Calculated properties

Rh6ZnAs4 in P-6m2 by r2SCAN -> ω$_{p}$ 2.70 eV, root mean square (RMS) electron velocity on the Fermi surface 3.18 ×10⁵ m/s, resistivity–mean free path product (ρλ) 23.9 ×10⁻¹⁶ Ω m², ħω_p,min 2.39 eV, highest plasma frequency ω$_{p}$ in any direction 3.24 eV, ρλ along the most favorable axis 17.0 ×10⁻¹⁶ Ω m²
Ir1 Mn4 Zr5 in P4/mmm, No. 123 by r2SCAN -> reflectance at 450 nm 52 %, reflectance at 550 nm 61 %, reflectance at 633 nm 64 %, reflectance at 650 nm 63 %
F1 Gd1 O3 Se1 in P$\bar{1}$, No. 2 by r2SCAN -> principal EFG component V$_{zz}$ at the Gd site 3.44 ×10²¹ V/m², electric field gradient asymmetry η at the gadolinium nucleus 0.87, modulus of the gadolinium nuclear quadrupole coupling e²Qq/h 106 MHz, highest Gd NQR frequency 59.1 MHz, principal EFG component V$_{zz}$ at the Se site -35.7 ×10²¹ V/m², electric field gradient asymmetry η at the selenium nucleus 0.18
Cu3 Sb1 Te4 in Pmn2$_{1}$, No. 31 by r²SCAN+rVV10 -> per-atom electron population of the occupied Cu(3d) states 9.8, normalized first moment of the occupied Cu 3d projected density of states about E$_{F}$ -2.71 eV, per-atom electron population of the occupied Sb(5s) states 1.7, normalized first moment of the occupied Sb 5s projected density of states about E$_{F}$ -10.28 eV, per-atom electron population of the occupied Sb(5p) states 2.9, per-atom electron population of the occupied Te(5s) states 1.8